cluster of 3 Co atoms on α-cristobalite SiO2(101) with 4.9 surface Cl per nm², lowest heaped or upright form by r2SCAN+rVV10 (remark: may include a change of the surface itself) => closest Co···Co contact within the cluster 2.25 Å, nearest-neighbor distance to a surface O atom 1.98 Å, cluster charge by Bader (QTAIM) partitioning 0.50 e, m_s of the cluster (Hirshfeld, net) 5.2 Bohr magnetons, adhesion energy relative to the free cluster frozen in its supported geometry (positive = bound) 1.00 eV
m-HfO2(-111) surface with mixed hydroxylation, 2.3 bridging and 2.3 terminal OH per nm², reaction O-H* + ZrCl4 → O-ZrCl3* + HCl (first ligand exchange), 1.31 nm² cell by r2SCAN+rVV10 (remark: this method missed its lab check on barriers; a lower path may exist; other bonds change too) => activation barrier relative to the adsorbed state 1.15 eV, overall barrier height, largest energy difference between any state and a later, higher one, counting desorption 1.26 eV